First-principles data

Sc + Bi system (two neutral atoms in free space), ΔE = E_pair − ΣE_atom, lowest electronic state identified by scalar-relativistic CCSD(T) (remark: not checked against measurements; lacks spin-orbit coupling, which matters here) → potential energy of interaction with the atoms 1.1 Å apart 137.6 eV, potential energy of interaction with the atoms 1.2 Å apart 94.37 eV, potential energy of interaction with the atoms 1.3 Å apart 65.06 eV, potential energy of interaction with the atoms 1.4 Å apart 44.38 eV, potential energy of interaction with the atoms 1.5 Å apart 30.14 eV, potential energy of interaction with the atoms 1.6 Å apart 20.84 eV
tetragonal (P42/nmc) ZrO2:Al with Al at a cation-site fraction of 6.25% and compensating V_O at an O-site fraction of 1.56%, epitaxial constraint: polar phase (001), biaxial strain 0%, orientation of lowest energy for this phase, 1 SQS, Zr30Al2O63 by DFT (LDA) (remark: not checked against measurements) → smallest pseudocubic lattice constant 5.000 Å, intermediate pseudo-cubic cell parameter 5.010 Å, longest cell edge in the pseudocubic setting 5.190 Å